First-principles data

crystal  symmetry  system  method  hole effective mass (harmonic mean over directions) [mₑ]
Zn3P2O8  P-1  -  SCAN+rVV10  1.710
As1 Nb1 O4  P-1, no. 2  2D sheet, 1-layer slab  r2SCAN+D3(BJ)  1.933